Calculated properties

Formula & Space group & Theory & Result \\
\hline
HfZr3N4 & Pm-3m & PET-OMat-S (machine-learned potential) & shear modulus (Hill average) 131.2 GPa; Young's modulus (Hill average) 333.6 GPa; highest zone-centre vibration of the computed cell 474.3 cm⁻¹; energy of mixing from ZrN and HfN in the Fm-3m structure 0.968 meV/atom; Poisson's ratio (Hill average) 0.272; longitudinal speed of sound in a polycrystal 6.902 km/s \\
ordered In$_{0.75}$Ga$_{0.25}$As$_{0.75}$P$_{0.25}$ & Amm2, no. 38 & GGA-PBEsol & shear modulus (Hill average) 29.68 GPa; Young's modulus (Hill average) 76.45 GPa; energy of mixing from In3GaP4 and In3GaAs4 in the Amm2 structure 15.54 meV/atom; Poisson's ratio (Hill average) 0.288; Vickers hardness (empirical estimate) 4.482 GPa; longitudinal speed of sound in a polycrystal 4.323 km/s \\